First-principles data

NbPI [P-6m2], at 1.5 GPa / LDA / electronic DOS in a window of about ±0.2 eV centered on the Fermi energy: 0.557 states/eV per atom
ZrRuPBr [Pmm2] / optB88-vdW (remark: doubtful) / electronic DOS in a window of about ±0.2 eV centered on the Fermi energy: 0.284 states/eV per atom
Ag2Cu3Se4 [P-43m], -1.6% biaxial strain in the (001) plane / LDA (remark: doubtful) / electronic DOS in a window of about ±0.2 eV centered on the Fermi energy: 0.717 states/eV per atom
ordered Hf0.5Ti0.5Si [P2_1/m], (100) plane strained biaxially by +2% / GGA-PBE / electronic DOS in a window of about ±0.2 eV centered on the Fermi energy: 0.290 states/eV per atom / energy relative to the unstrained structure: 11.27 meV/atom / direction-averaged in-plane stress σip (positive for tension): 5.647 GPa
HfWNbN3 [Imm2], 16 GPa / GGA-PBE / electronic DOS in a window of about ±0.2 eV centered on the Fermi energy: 0.370 states/eV per atom
RuCo3Si4 [R3] / WC (remark: doubtful: the smearing may have much effect on the result) / electronic DOS in a window of about ±0.2 eV centered on the Fermi energy: 0.752 states/eV per atom / spin polarisation of the electronic states near the Fermi level: -4.66 % / largest on-site spin moment: 0.044 μ_B
D022 VPd3 / WC (remark: not the ground state) / electronic DOS in a window of about ±0.2 eV centered on the Fermi energy: 0.829 states/eV per atom / mean magnitude of the group velocity on the Fermi surface: 2.931 10⁵ m/s / spin polarisation of the electronic states near the Fermi level: 22.40 % / largest on-site spin moment: 0.372 μ_B
TaS2, sheet, +0.75% biaxial strain in its plane / revPBE+SOC / electronic DOS in a window of about ±0.2 eV centered on the Fermi energy: 0.515 states/eV per atom
Ag4CuNiSn2 [Pm] / GGA-PBE / electronic DOS in a window of about ±0.2 eV centered on the Fermi energy: 0.362 states/eV per atom
Cs2BaZrS4 [P-3m1], 2 GPa / LDA / electronic DOS in a window of about ±0.2 eV centered on the Fermi energy: 0.818 states/eV per atom
InLiO [P4/mmm] / GGA-PBEsol / electronic DOS in a window of about ±0.2 eV centered on the Fermi energy: 0.154 states/eV per atom
Ti3Cr3S [Cm], (010) plane strained biaxially by +1.6% / LDA / electronic DOS in a window of about ±0.2 eV centered on the Fermi energy: 0.781 states/eV per atom / energy relative to the unstrained structure: 5.770 meV/atom / direction-averaged in-plane stress σip (positive for tension): 4.407 GPa
SnSi7 [P3m1] / r²SCAN+rVV10 / electronic DOS in a window of about ±0.2 eV centered on the Fermi energy: 0.063 states/eV per atom
ordered InP0.25As0.25Sb0.5 [R3m], (0001) biaxial strain, ε∥ = -1.5%, ε⊥ = 0 / GGA-PBE (remark: doubtful) / electronic DOS in a window of about ±0.2 eV centered on the Fermi energy: 0.047 states/eV per atom
AgAsSe2 [R-3m] / GGA-PBE (remark: doubtful) / electronic DOS in a window of about ±0.2 eV centered on the Fermi energy: 0.132 states/eV per atom
W2Mg3 [Fmmm], keeping the W2Al3 lattice / WC / electronic DOS in a window of about ±0.2 eV centered on the Fermi energy: 0.436 states/eV per atom
TaMoC2 [Imm2] / GGA-PBE / electronic DOS in a window of about ±0.2 eV centered on the Fermi energy: 0.587 states/eV per atom / mean magnitude of the group velocity on the Fermi surface: 3.327 10⁵ m/s
HgGe4S5 [I4/mmm] / r²SCAN / electronic DOS in a window of about ±0.2 eV centered on the Fermi energy: 0.136 states/eV per atom
ZnFeSe2 [P-4m2] / r²SCAN+rVV10 (remark: not the ground state) / electronic DOS in a window of about ±0.2 eV centered on the Fermi energy: 0.370 states/eV per atom / mean magnitude of the group velocity on the Fermi surface: 2.349 10⁵ m/s / spin polarisation of the electronic states near the Fermi level: -99.92 % / largest on-site spin moment: 3.418 μ_B
Ag (metallic silver) [C2/m], (001) biaxial strain, ε∥ = +2.4%, ε⊥ = 0 / rVV10 / electronic DOS in a window of about ±0.2 eV centered on the Fermi energy: 0.287 states/eV per atom / mean magnitude of the group velocity on the Fermi surface: 13.69 10⁵ m/s / energy relative to the unstrained structure: 11.54 meV/atom / direction-averaged in-plane stress σip (positive for tension): 3.984 GPa
NbMoC2 [P4/mmm] / r²SCAN / electronic DOS in a window of about ±0.2 eV centered on the Fermi energy: 0.451 states/eV per atom / mean magnitude of the group velocity on the Fermi surface: 7.004 10⁵ m/s / G_Hill: 196.1 GPa / aggregate Young's modulus Y (VRH): 490.2 GPa / elastic stiffness c11: 569.1 GPa / elastic stiffness c12: 262.2 GPa
TaNbMoSi6 [P2], +1% [001] uniaxial strain / GGA-PBEsol / electronic DOS in a window of about ±0.2 eV centered on the Fermi energy: 0.309 states/eV per atom / energy relative to the unstrained structure: 1.356 meV/atom / axial stress under uniaxial loading (tensile positive): 3.315 GPa
Hf3Pt [P6_3/mmc], 5 GPa / LDA / electronic DOS in a window of about ±0.2 eV centered on the Fermi energy: 0.997 states/eV per atom
AgInBi [Imm2], +2% [010] uniaxial strain / WC / electronic DOS in a window of about ±0.2 eV centered on the Fermi energy: 0.419 states/eV per atom / mean magnitude of the group velocity on the Fermi surface: 9.451 10⁵ m/s
Ga2AlInAsBi3 [Cm] / r²SCAN (remark: doubtful) / electronic DOS in a window of about ±0.2 eV centered on the Fermi energy: 0.036 states/eV per atom
TiVC2 [P4/mmm] / WC / electronic DOS in a window of about ±0.2 eV centered on the Fermi energy: 0.418 states/eV per atom / mean magnitude of the group velocity on the Fermi surface: 4.350 10⁵ m/s
Hf2ZrCN2 [P-3m1] / LDA / electronic DOS in a window of about ±0.2 eV centered on the Fermi energy: 0.276 states/eV per atom
ordered CeTe0.5S0.5 [P4/mmm], (100) plane strained biaxially by -0.5% / GGA-PBEsol (remark: doubtful) / electronic DOS in a window of about ±0.2 eV centered on the Fermi energy: 3.162 states/eV per atom / spin polarisation of the electronic states near the Fermi level: 61.78 %
SrAlP [P4/nmm], on the lattice of SrSnP / GGA-PBEsol / electronic DOS in a window of about ±0.2 eV centered on the Fermi energy: 0.208 states/eV per atom
MnNi [R-3m] / optB86b-vdW (remark: doubtful) / electronic DOS in a window of about ±0.2 eV centered on the Fermi energy: 1.680 states/eV per atom / mean magnitude of the group velocity on the Fermi surface: 2.764 10⁵ m/s
dhcp Al [P63/mmc] / GGA-PBEsol / electronic DOS in a window of about ±0.2 eV centered on the Fermi energy: 0.404 states/eV per atom / mean magnitude of the group velocity on the Fermi surface: 13.03 10⁵ m/s
rutile tungsten(IV) oxide [P4_2/mnm], (001) plane strained biaxially by +3% / revPBE / electronic DOS in a window of about ±0.2 eV centered on the Fermi energy: 0.230 states/eV per atom